{"formula": "gas-phase dissociative ionization e⁻ + MeCHO → CH3CO + H⁺ + 2 e⁻", "case": "parent molecule: acetaldehyde", "xc": "PBE0-D3(BJ)//ωB97X-D3(BJ)", "thermochemical threshold energy at 0 K [eV]": 17.29}
{"formula": "electron-induced heterolytic cleavage HfH3Cl → HfH3⁺ + Cl⁻ in the gas phase", "xc": "B2GP-PLYP-D3(BJ)//ωB97X-D3(BJ)", "remark": "not checked against measurements", "thermochemical threshold energy at 0 K [eV]": 9.44}
{"formula": "process SnCl(NH2)3(g) + e⁻ → Sn(NH2)3(g) + Cl⁺(g) + 2e⁻", "xc": "ωB97M-V//ωB97X-D3(BJ)", "remark": "not checked against measurements", "thermochemical threshold energy at 0 K [eV]": 16.93}
{"formula": "dissociative electron capture by gaseous WS3 to give WS2⁻ and atomic sulfur", "xc": "CCSD(T)//ωB97X-D3(BJ)", "remark": "not checked against measurements; a large triples correction", "thermochemical threshold energy at 0 K [eV]": 2.32}
{"formula": "gas-phase dissociative ionization e⁻ + AlH2(OtBu) → AlH(OtBu)⁺ (rearranged) + H + 2 e⁻", "xc": "PBE0-D3(BJ)//ωB97X-D3(BJ)", "remark": "not checked against measurements", "thermochemical threshold energy at 0 K [eV]": 9.99}
{"formula": "gas-phase dissociative ionization e⁻ + BEt → B + C2H5⁺ + 2 e⁻", "xc": "ωB97M-V//ωB97X-D3(BJ)", "remark": "not checked against measurements", "thermochemical threshold energy at 0 K [eV]": 11.83}
{"formula": "the gas-phase dissociative ionization e⁻ + W(CO)2 → W(CO) + CO⁺ + 2 e⁻", "xc": "ωB97M-V//ωB97X-D3(BJ)", "remark": "not checked against measurements; a ground state's spin is unsure", "thermochemical threshold energy at 0 K [eV]": 16.23}
{"formula": "the gas-phase dissociative electron attachment e⁻ + AsH2Et → AsH2⁻ + C2H5", "xc": "B2GP-PLYP-D3(BJ)//ωB97X-D3(BJ)", "remark": "not checked against measurements", "thermochemical threshold energy at 0 K [eV]": 1.38}
{"formula": "dissociative ionization of gas-phase AsFCl2 by electron impact to give AsCl2⁺ + F + 2e⁻", "xc": "CCSD(T)//ωB97X-D3(BJ)", "remark": "not checked against measurements", "thermochemical threshold energy at 0 K [eV]": 13.17}
{"formula": "the gas-phase dissociative ionization e⁻ + Al(SiH3)3 → Al(SiH3)2 + SiH3⁺ + 2 e⁻", "xc": "ωB97M-V//ωB97X-D3(BJ)", "remark": "not checked against measurements", "thermochemical threshold energy at 0 K [eV]": 10.87}
{"formula": "gas-phase dissociative ionization e⁻ + BMe(NMe2)2 → BMe(NMe2) + NMe2⁺ + 2 e⁻", "xc": "PBE0-D3(BJ)//ωB97X-D3(BJ)", "remark": "not checked against measurements; a ground state's spin is unsure; the ion is taken intact, though it has a lower isomer", "thermochemical threshold energy at 0 K [eV]": 13.13}
{"formula": "H⁻ + CF3CH⁺ (rearranged) ion-pair channel of gas-phase CF3CH2 under electron impact", "case": "parent molecule: 2,2,2-trifluoroethyl radical", "xc": "B2GP-PLYP-D3(BJ)//ωB97X-D3(BJ)", "remark": "not checked against measurements", "thermochemical threshold energy at 0 K [eV]": 11.89}
{"formula": "gas-phase dissociative electron attachment e⁻ + Ga(NEt2)3 → Ga(NEt2)2⁻ + NEt2", "xc": "r²SCAN-D4//ωB97X-D3(BJ)", "remark": "not checked against measurements", "thermochemical threshold energy at 0 K [eV]": 1.32}
{"formula": "gas-phase ion-pair formation e⁻ + Si(OH)(OtBu)2 → Si(OH)(OtBu)⁺ + OtBu⁻ + e⁻", "xc": "B2GP-PLYP-D3(BJ)//ωB97X-D3(BJ)", "remark": "not checked against measurements", "thermochemical threshold energy at 0 K [eV]": 9.49}
{"formula": "gas-phase dissociative ionization e⁻ + Si(nPr)Cl3 → Si(nPr)Cl2⁺ + Cl + 2 e⁻", "xc": "r²SCAN-D4//ωB97X-D3(BJ)", "remark": "not checked against measurements", "thermochemical threshold energy at 0 K [eV]": 11.77}
{"formula": "dissociative electron capture by gaseous RhI(CO)3 to give Rh(CO)3⁻ and atomic iodine", "xc": "B2GP-PLYP-D3(BJ)//ωB97X-D3(BJ)", "remark": "not checked against measurements", "thermochemical threshold energy at 0 K [eV]": 0.05}
{"formula": "gas-phase ion-pair formation e⁻ + TaF4(SMe) → TaF3(SMe)⁺ + F⁻ + e⁻", "xc": "B2GP-PLYP-D3(BJ)//ωB97X-D3(BJ)", "remark": "not checked against measurements", "thermochemical threshold energy at 0 K [eV]": 9.52}
{"formula": "the gas-phase dissociative electron attachment e⁻ + TiOBr → TiBr + O⁻", "xc": "PBE0-D3(BJ)//ωB97X-D3(BJ)", "remark": "not checked against measurements", "thermochemical threshold energy at 0 K [eV]": 5.41}
{"formula": "the gas-phase dissociative electron attachment e⁻ + MoSCl3 → MoSCl2⁻ + Cl", "xc": "B2GP-PLYP-D3(BJ)//ωB97X-D3(BJ)", "remark": "not checked against measurements", "thermochemical threshold energy at 0 K [eV]": 1.24}
{"formula": "gas-phase ion-pair formation e⁻ + ZrCl3(OtBu) → ZrCl2(OtBu)⁺ + Cl⁻ + e⁻", "xc": "r²SCAN-D4//ωB97X-D3(BJ)", "remark": "not checked against measurements", "thermochemical threshold energy at 0 K [eV]": 8.33}
{"formula": "dissociative electron attachment to gas-phase NH2Br yielding Br⁻ and NH2", "xc": "r²SCAN-D4//ωB97X-D3(BJ)", "remark": "not checked against measurements", "thermochemical threshold energy at 0 K [eV]": -1.27}
{"formula": "gas-phase dissociative ionization e⁻ + In(MeCp)Me2 → InMe2 + MeCp⁺ + 2 e⁻", "xc": "ωB97M-V//ωB97X-D3(BJ)", "remark": "not checked against measurements; a ground state's spin is unsure", "thermochemical threshold energy at 0 K [eV]": 10.50}
{"formula": "Y⁺ + Br⁻ ion-pair channel in gas-phase electron–YBr collisions", "xc": "r²SCAN-D4//ωB97X-D3(BJ)", "remark": "not checked against measurements; a ground state's spin is unsure", "thermochemical threshold energy at 0 K [eV]": 7.15}
{"formula": "gas-phase ion-pair formation e⁻ + MgMeCl → MgMe⁺ + Cl⁻ + e⁻", "xc": "r²SCAN-D4//ωB97X-D3(BJ)", "remark": "not checked against measurements", "thermochemical threshold energy at 0 K [eV]": 8.00}